compound & case & theory & remark & bond cleavage energy at 0 K [eV] \\
\hline
gas-phase dissociation AsH2(SiMe3) → AsH(SiMe3) + H & - & PBE0-D3(BJ)//ωB97X-D3(BJ) & not checked against measurements & 3.03 \\
dissociation of SnCl$_{2}$(OH$_{2}$) into SnCl(OH$_{2}$) and Cl in the gas phase & - & CCSD(T)//ωB97X-D3(BJ) & not checked against measurements & 4.15 \\
gas-phase dissociation AlMe2Ph → AlMe2 + Ph & - & ωB97M-V//ωB97X-D3(BJ) & not checked against measurements & 4.13 \\
gas-phase dissociation SiH3(iBu) → SiH3 + iBu & - & PBE0-D3(BJ)//ωB97X-D3(BJ) & not checked against measurements & 3.46 \\
dissociation of MnO$_{3}$Cl into MnO$_{2}$Cl and O in the gas phase & - & CCSD(T)//ωB97X-D3(BJ) & not checked against measurements; some of this molecule's thresholds have a large triples correction; a ground state's spin is unsure; spin-contaminated & 3.75 \\
gas-phase dissociation MnMe(CO) → Mn(CO) + CH3 & - & ωB97M-V//ωB97X-D3(BJ) & not checked against measurements; a structure keeps a stray imaginary mode; a ligand is only loosely held, with no true bond & 1.92 \\
the gas-phase dissociation ZnEt(vinyl) → ZnEt + C2H3 & - & ωB97M-V//ωB97X-D3(BJ) & not checked against measurements & 3.42 \\
gas-phase dissociation CH2OMe → OCH3 + CH2 & parent molecule: methoxymethyl radical & B2GP-PLYP-D3(BJ)//ωB97X-D3(BJ) & not checked against measurements & 4.12 \\
the gas-phase dissociation TiHCl2 → TiCl2 + H & - & CCSD(T)//ωB97X-D3(BJ) & not checked against measurements & 2.51 \\
dissociation of SiH(NSi$_{2}$H$_{6}$) into Si(NSi$_{2}$H$_{6}$) and H in the gas phase & - & B2GP-PLYP-D3(BJ)//ωB97X-D3(BJ) & not checked against measurements & 3.10 \\
gas-phase dissociation SnH3(NMe2) → SnH2(NMe2) + H & - & CCSD(T)//ωB97X-D3(BJ) & not checked against measurements & 3.02 \\
the gas-phase dissociation ZnI → Zn + I & - & ωB97M-V//ωB97X-D3(BJ) & not checked against measurements & 0.98 \\
gas-phase dissociation AlCl3(SMe2) → AlCl2(SMe2) + Cl & - & B2GP-PLYP-D3(BJ)//ωB97X-D3(BJ) & not checked against measurements & 5.23 \\
dissociation of MoOS into MoS and O in the gas phase & - & ωB97M-V//ωB97X-D3(BJ) & not checked against measurements & 6.16 \\
the gas-phase dissociation HMe-amd → CH3NHC(CH3)NCH2 + H & parent molecule: N,N'-dimethylacetamidine & B2GP-PLYP-D3(BJ)//ωB97X-D3(BJ) & not checked against measurements & 3.63 \\
the gas-phase dissociation SnH3(OiPr) → SnH2(OiPr) + H & - & CCSD(T)//ωB97X-D3(BJ) & not checked against measurements & 3.15 \\